First-principles data

CdI2-type SiS2 (space group P-3m1) was studied in G0W0 with the Bethe-Salpeter equation (from r2SCAN) (remark: estimated for the indirect exciton, with the direct one at 3.11 eV), where its calculated optical band gap (G0W0-BSE) equals 2.47 eV.
BaMgPb11 (space group C2/m) was studied in r2SCAN+rVV10, where its calculated Eg equals 0.00 eV.
Within r²SCAN, CrAs(20-21) surface (space group P63/mmc) is found to have a surface formation energy of 1.46 J/m^2.
La3Pt8Ga3(100) surface (space group Pnnm) was studied in r2SCAN+rVV10, where its surface formation energy equals 1.33 J/m^2.
Within HSE, TmAgTe2 (space group P-3m1) (remark: 4f levels left out) is found to have a calculated Eg of 1.21 eV.
Ga8TaNb7O32 (space group Cm) was studied in r2SCANh, where its volume equals 12.3 Å³/atom.
Within r2SCAN+rVV10, with faces that a learned potential relaxed and DFT didn't, triclinic CaGe2O5 is found to have a 5 nm particle formation energy from slabs optimized with a machine learning potential rather than DFT of -2.233 eV/atom.
Within r²SCAN, the (105) surface of ThIr2Si2 (space group I4/mmm) is found to have a work function Φ of 3.71 eV.
aragonite-type SrCO3 was studied in HSE, where its calculated smallest direct gap equals 6.50 eV, its calculated band-gap energy (incl. SOC) equals 6.48 eV, its mass per unit volume equals 3.74 g/cm^3 and its formation energy ΔEcp relative to the most competing phases equals -461 meV atom⁻¹. In the lab, SrCO3 (Pnma) shows a density of 3.7 g/cm³ (strontianite, 298 K).
Within r2SCANh, SrMg4Hg3Si8P16 (space group I-4) is found to have a calculated Eg of 2.11 eV.
Ga2GeO5 (space group Pnnm) was studied in G0W0 with the Bethe-Salpeter equation (from r2SCAN), where its calculated optical band gap (G0W0-BSE) equals 4.95 eV, its lowest direct exciton energy (G0W0+BSE) equals 4.95 eV and its calculated electron–hole binding energy counted in the optical gap E_opt equals 0.41 eV.
Ca2SiS4 (space group Pnma) was studied in r2SCAN, without spin-orbit coupling, over all directions, where its electron effective mass m* equals 1.06 m_e.